We ran HSE06 on V_S× (site 2 of 3) in orthorhombic Ba₂HgS₃ (Pnma, #62) (48-atom cell, μi = μi(pure element)) and found that its formation enthalpy is 2.0 eV. When Mg_Sn× in monoclinic Mg₅Sn₂ (C2/c, #15) (Mg-rich limit, 28-atom supercell) is calculated with r2SCAN+SOC (remark: doubtful: it includes the strain energy of another functional's geometry), the formation enthalpy is 0.3 eV. We ran HSE06 on V_Ti× in hexagonal TiCu₃Al₂ (P6₃/mmc, #194) (48-atom cell, μi = μi(pure element)) (remark: doubtful: it includes the strain energy of another functional's geometry) and found that its formation enthalpy is 2.3 eV. We ran vdW-DF3-opt1 on a neutral Cu-on-S antisite in Cu3TeS3F (R3m) (32-atom cell, from the pure elements) (remark: doubtful: it includes the strain energy of another functional's geometry) and found that its formation enthalpy is 1.6 eV. We ran MS0 on Cᵢ× in hexagonal BaMgAu (P-6m2, #187) (24-atom cell, μi = μi(pure element)) (remark: doubtful: it includes the strain energy of another functional's geometry) and found that its formation enthalpy is 2.0 eV. We ran HSE06 on Cᵢ× in monoclinic ScCu₅Ga₇ (C2, #5) (26-atom cell, μi = μi(pure element)) (remark: doubtful: it includes the strain energy of another functional's geometry) and found that its formation enthalpy is 3.2 eV. When V_C× (next to 1 Ta, 2 W and 3 Zr) in monoclinic Zr₂TaWC₄ (P2/m, #10) (32-atom cell, μi = μi(pure element)) is calculated with r2SCAN, the formation enthalpy is 0.4 eV. We ran HSE06 on V_Ge× in hexagonal SrCu₃Ge₂ (P6₃/mmc, #194) (36-atom cell, μi = μi(pure element)) (remark: doubtful: it includes the strain energy of another functional's geometry) and found that its formation enthalpy is 0.9 eV. We ran N12 on Mn_P× in triclinic MnVP₂O₈F₂ (P-1, #2) (28-atom cell, μi = μi(pure element)) (remark: doubtful: it includes the strain energy of another functional's geometry) and found that its formation enthalpy is 3.9 eV. When a neutral Mn vacancy in Mn2Au3 (Fmmm) (30-atom cell, Mn-rich) is calculated with r2SCAN (remark: doubtful: it includes the strain energy of another functional's geometry), the formation enthalpy is 1.0 eV. We ran HSE06 on a neutral Ge vacancy (site 3 of 6) in Ge3Si (R3m) (72-atom cell, Ge-rich) (remark: doubtful: it includes the strain energy of another functional's geometry) and found that its formation enthalpy is 3.4 eV. We ran PET-OMat-S (machine-learned potential) on V_Sc× (16-fold site) in monoclinic Sc₃Ni₇P₄ (C2/m, #12) (28-atom cell, μi = μi(pure element)) and found that its formation enthalpy is 3.8 eV. We ran r2SCAN+D3(BJ) on a neutral H interstitial in Ga7AlP8 (Pm) (32-atom cell, from the pure elements) and found that its formation enthalpy is 2.0 eV. When V_Si× (site 1 of 7) in triclinic Ge₅Si₇C₄ (P1, #1) (32-atom cell, μi = μi(pure element)) is calculated with LDA (remark: doubtful: it includes the strain energy of another functional's geometry), the formation enthalpy is 0.9 eV. We ran LDA on V_Tl× in rhombohedral thallium tin trichloride (TlSnCl₃) (R-3, #148) (30-atom cell, μi = μi(pure element)) (remark: doubtful: it includes the strain energy of another functional's geometry) and found that its formation enthalpy is 2.3 eV. When Ge_Si× (site 2 of 3) in monoclinic Sn₆Ge₇Si₃ (Pm, #6) (32-atom cell, μi = μi(pure element)) is calculated with MACE-MPA-0 (machine-learned potential), the formation enthalpy is -0.2 eV. When V_Si× in cubic LiTaRuSi (F-43m, #216) (32-atom cell, μi = μi(pure element)) is calculated with TM (remark: doubtful: the cell isn't fully relaxed), the formation enthalpy is 5.4 eV. We ran rMS-RPBEl on a neutral Ge-on-Ca antisite in Ca6GeO8 (Fm-3m) (30-atom cell, from the pure elements) (remark: doubtful: it includes the strain energy of another functional's geometry) and found that its formation enthalpy is 4.4 eV. When a neutral Ag vacancy (site 1 of 2) in Ag2SnAsSe4 (P1) (32-atom cell, from the pure elements) is calculated with PBEsol, the formation enthalpy is 0.3 eV. We ran r2SCAN+D3(BJ) on Sn_Cu× in a sheet of Cu₂SnBr₆ (36-atom cell, μi = μi(pure element)) (remark: doubtful: it includes the strain energy of another functional's geometry) and found that its formation enthalpy is -0.4 eV. When a neutral Sn-on-Sb antisite in MnSnSb2O8 (Cmmm) (24-atom cell, from the pure elements) is calculated with r2SCAN-L (remark: not the ground state; doubtful: it includes the strain energy of another functional's geometry), the formation enthalpy is -1.4 eV. When Ag_Cu× in tetragonal Ag₂Cu (P4/mmm, #123) (Ag-rich limit, 24-atom supercell) is calculated with PBEsol, the formation enthalpy is 0.2 eV. We ran LDA on a neutral Ge-on-Pt antisite in IrPtGe (F-43m) (24-atom cell, from the pure elements) (remark: doubtful) and found that its formation enthalpy is 1.6 eV. We ran HSE06 on V_Ni× in tetragonal LaNiSiN (P4/nmm, #129) (32-atom cell, μi = μi(pure element)) (remark: doubtful: it includes the strain energy of another functional's geometry) and found that its formation enthalpy is 2.1 eV.